[RPBE//r2SCAN+rVV10] amorphous ZrF4, reaction Zr(C2H5)* + F* + Zn(C2H5)2(g) → Zr(C2H5)2* + ZnF(C2H5)(g) at a top Zr atom (originally bonded to 6 F), 1.39 nm² cell (remark: not checked against measurements; one site of one small amorphous model): ΔE of ligand uptake = 1.37 eV
[hybrid DFT (HSE06)] monoclinic HfO2 in P21/c, Y on Hf's site next to interstitial Li, charge -1, spin 1/2, about C1 symmetry, nucleus: Hf with 7 O at 2.04 to 2.26 Å, 3.64 Å from the atom with the most spin (remark: hardly checked against measurements for such a metal; this charge is never the stable one; the orbital term is left out, and may be large; the isotropic part lacks core polarization): smallest-magnitude principal value of the ¹⁷⁷Hf hyperfine tensor = 12.0 MHz, intermediate-magnitude principal value of the ¹⁷⁷Hf hyperfine tensor = 12.8 MHz, ¹⁷⁷Hf A-tensor eigenvalue of largest magnitude = 13.5 MHz